[optB86b-vdW] Ba3CoC4 in C2/m, no. 12: N(E) within ~0.2 eV of EF = 0.434 states/eV per atom
[rev-vdW-DF2] S in C2/c, +1.5% biaxial strain in the (100) plane, other dimensions held: average electron effective mass = 0.72 mₑ
[HSE06+D3(BJ)] C12H10Cl2CdN2O4 in P-1, no. 2: calculated smallest valence-to-conduction band gap at the same k-point = 3.897 eV
[GGA-PBEsol] Co9AgCu2 in P-1, no. 2, biaxial ε∥ = -0.5%, (001) plane: N(E) within ~0.4 eV of EF = 1.180 states/eV per atom, spin polarisation in the vicinity of the Fermi level = -72.21 %, largest atomic spin magnetic moment = 1.714 Bohr magnetons, ΔE vs. the undeformed cell = 0.472 meV atom⁻¹, mean in-plane stress (negative in compression) = -1.342 GPa
[r²SCAN] Co3Ir2Si5 in P4/mmm, no. 123: volume per atom = 11.6 Å³ per atom
[GGA-PBEsol] CuGa4AlTe8 in P-42m, +1.5% uniaxial strain along [001]: energy at which optical absorption first reaches 10 per micrometre = 1.508 eV, 589 nm reflectivity = 37.88 %, refractive index at 589 nm = 3.894, extinction coefficient κ (λ = 589 nm) = 1.059, refractive index at 193 nm = 1.232, extinction coefficient κ (λ = 193 nm) = 2.274
[optB86b-vdW] Pt7Ni in Fm-3m, no. 225, -2% uniaxial deformation along [111]: N(E) within ~0.2 eV of EF = 1.658 states/eV per atom, spin polarisation in the vicinity of the Fermi level = -24.37 %, largest atomic spin magnetic moment = 0.846 Bohr magnetons
[HSE] CoPtAg2Al4 in P4mm (remark: doubtful: it includes the strain energy of another functional's geometry): E_f = -0.42 eV/atom